DFT results

formula, space group, system, measured, method, result
NbWO4 (niobium tungsten oxide), "Cmmm, #65", "(100) facet, 7.0 Å thick layer", -, PET-OMAD-S (machine-learned potential), surface energy per unit area 1.56 J/m^2
Tl6TaNbS4Se4, "Cmm2, #35", -, -, HSE06@PBE, theoretical bandgap 2.55 eV
cubic gallium nitride, -, "(110) facet, 7.9 Å thick layer", GaN (P63mc): ionisation energy = 7.5 eV (p-type; sum of electron affinity and band gap), HSE06@PBE, ionization energy 6.61 eV
MnNbO4, I-4m2, "(100) surface, 7.9 Å film", -, DFT-PBE, total magnetic moment per atom 0.67 Bohr magnetons per atom
CSi3, "R3m, #160", "(11-20) facet, 10.0 Å thick layer", -, PET-OMAD-S (machine-learned potential), surface energy per unit area 0.92 J/m^2
GeSe2 (germanium diselenide), "I-42d, #122", "(110) facet, 12.8 Å thick layer", -, DFT-PBE, EA 4.67 eV
Ti4InAlC2 (titanium indium aluminum carbide), "P-6m2, #187", "neutral carbon-site vacancy, relative to the pure elements, supercell of 32 atoms", -, DFT (LDA), E_f 3.35 eV
Ag-Cu-Sn compound AgCu2Sn, "Pmn2_1, #31", "(100) facet, 6.7 Å thick layer", -, DFT-PBEsol, mean NN distance 2.673 angstrom; height difference between the highest and lowest nuclei in the film 4.878 angstrom; separation of the closest pair of atoms 2.624 angstrom
GeSiCSn, "P3m1, #156", "(11-20) facet, 7.4 Å thick layer", -, DFT-PBEsol, ionization energy 4.59 eV
Na-Sn compound NaSn5, "P-42_1m, #113", "substitutional indium on the sodium site, on 1 of 4 sublattice sites", -, DFT-r2SCAN, substitutional energy 0.99 eV
gamma-triphosphorus pentanitride, "Imm2, #44", "substitutional silicon on the phosphorus site (4-fold site), on 1 of 12 sublattice sites", -, DFT-PBEsol, substitutional energy 0.46 eV
Mo (molybdenum), "Im-3m, #229", "(001) facet, 6.3 Å thick layer", -, RPBE, D(E) averaged from about 0.2 eV below to about 0.2 eV above EF 1.214 states/eV per atom